Calculated properties

KInVCl6 [P-31c] by r2SCAN+U+rVV10 -> average Bader charge of K 0.88 e, average Bader charge of In 1.74 e, average Bader charge of V 1.46 e, average Bader charge of Cl -0.68 e
V3Fe4Al [Pmmm] by r2SCAN meta-GGA -> average Bader charge of V 0.84 e, average Bader charge of Fe -0.97 e, average Bader charge of Al 1.35 e
SrF [Fddd] by r2SCAN meta-GGA -> average Bader charge of Sr 1.20 e, average Bader charge of F -0.93 e
MgCoIn₄ [I4/mcm] by r2SCAN meta-GGA -> average Bader charge of Mg 1.54 e, average Bader charge of Co -0.75 e, average Bader charge of In -0.20 e
CaRhAs [I4₁md] by r2SCAN meta-GGA -> average Bader charge of Ca 1.44 e, average Bader charge of Rh -0.77 e, average Bader charge of As -0.67 e
Mg2(PO4)(OH) [Pnma] by r2SCAN meta-GGA -> average Bader charge of Mg 1.77 e, average Bader charge of H 0.56 e, average Bader charge of P 3.90 e, average Bader charge of O -1.60 e
CuNiPdO₄ [Imma] by r2SCAN+U -> average Bader charge of Cu 1.17 e, average Bader charge of Ni 1.35 e, average Bader charge of Pd 1.48 e, average Bader charge of O -1.00 e
Ni₆Zn₅Ge [Immm] by r2SCAN meta-GGA -> average Bader charge of Ni -0.22 e, average Bader charge of Zn 0.25 e, average Bader charge of Ge 0.05 e
HfZr₂ [P6̄2m] by r2SCAN meta-GGA -> average Bader charge of Hf -0.43 e, average Bader charge of Zr 0.24 e
Tl2CuHgCl5 [Cmc21] by r2SCAN+rVV10 -> average Bader charge of Tl 0.75 e, average Bader charge of Cu 0.65 e, average Bader charge of Hg 0.93 e, average Bader charge of Cl -0.61 e
CaPd₄In₂Al [R3̄m] by r2SCAN meta-GGA -> average Bader charge of Ca 1.39 e, average Bader charge of Pd -0.98 e, average Bader charge of In 0.42 e, average Bader charge of Al 1.70 e
MnIrS3 [R-3] by r2SCAN meta-GGA -> average Bader charge of Mn 1.30 e, average Bader charge of Ir 0.64 e, average Bader charge of S -0.65 e
LiYbBi [Pnma] by r2SCAN+rVV10 -> average Bader charge of Li 0.85 e, average Bader charge of Yb 1.28 e, average Bader charge of Bi -2.13 e
BaSr₂Cr₂O₈ [C2] by r2SCAN+U -> average Bader charge of Ba 1.63 e, average Bader charge of Sr 1.66 e, average Bader charge of Cr 2.07 e, average Bader charge of O -1.14 e
SnO [Pmn2₁] by r2SCAN+rVV10 -> average Bader charge of Sn 1.32 e, average Bader charge of O -1.32 e
La₅Fe₂B₆ [R3̄m] by r2SCAN meta-GGA -> average Bader charge of La 0.75 e, average Bader charge of Fe -0.29 e, average Bader charge of B -0.53 e
La2Ni16Ga [R3m] by r2SCAN meta-GGA -> average Bader charge of La 1.48 e, average Bader charge of Ni -0.21 e, average Bader charge of Ga 0.40 e
SrCaAg₂P₂ [P3̄m1] by r2SCAN meta-GGA -> average Bader charge of Sr 1.45 e, average Bader charge of Ca 1.46 e, average Bader charge of Ag -0.21 e, average Bader charge of P -1.24 e
La₂Pt₂O₇ [Fd3̄m] by r2SCAN meta-GGA -> average Bader charge of La 2.17 e, average Bader charge of Pt 1.61 e, average Bader charge of O -1.08 e
ScPt [Cmcm] by r2SCAN meta-GGA -> average Bader charge of Sc 1.67 e, average Bader charge of Pt -1.67 e
Tm₃Ru₂Ge₃ [Cmcm] by r2SCAN meta-GGA -> average Bader charge of Tm 1.57 e, average Bader charge of Ru -1.04 e, average Bader charge of Ge -0.87 e
LaCoZn₂ [Cmcm] by r2SCAN meta-GGA -> average Bader charge of La 1.27 e, average Bader charge of Co -0.57 e, average Bader charge of Zn -0.35 e
Li₃Ba₂TaN₄ [C2/c] by r2SCAN meta-GGA -> average Bader charge of Li 0.87 e, average Bader charge of Ba 1.35 e, average Bader charge of Ta 2.27 e, average Bader charge of N -1.89 e
Cu₃HfS₄ [Amm2] by r2SCAN meta-GGA -> average Bader charge of Cu 0.60 e, average Bader charge of Hf 2.20 e, average Bader charge of S -1.00 e
Sr₄P₂O [P2₁/m] by r2SCAN+rVV10 -> average Bader charge of Sr 1.41 e, average Bader charge of P -2.07 e, average Bader charge of O -1.49 e
ThV₂O₆ [C2/m] by r2SCAN+U -> average Bader charge of Th 2.89 e, average Bader charge of V 2.22 e, average Bader charge of O -1.22 e
SrNi₂Al₅ [Immm] by r2SCAN meta-GGA -> average Bader charge of Sr 1.33 e, average Bader charge of Ni -3.54 e, average Bader charge of Al 1.15 e
CsCuScS₃ [Cmcm] by r2SCAN meta-GGA -> average Bader charge of Cs 0.82 e, average Bader charge of Cu 0.60 e, average Bader charge of Sc 1.87 e, average Bader charge of S -1.10 e
Pd₃Au₁₃ [Amm2] by r2SCAN meta-GGA -> average Bader charge of Pd 0.07 e, average Bader charge of Au -0.02 e
PbGe₂I₆ [R3̄m] by r2SCAN+rVV10 -> average Bader charge of Pb 0.95 e, average Bader charge of Ge 0.76 e, average Bader charge of I -0.41 e
KGaCl₃ [P2₁/c] by r2SCAN+rVV10 -> average Bader charge of K 0.88 e, average Bader charge of Ga 1.12 e, average Bader charge of Cl -0.67 e
CoNi₂AuAl₄ [R3̄m] by r2SCAN meta-GGA -> average Bader charge of Co -2.00 e, average Bader charge of Ni -1.50 e, average Bader charge of Au -2.49 e, average Bader charge of Al 1.87 e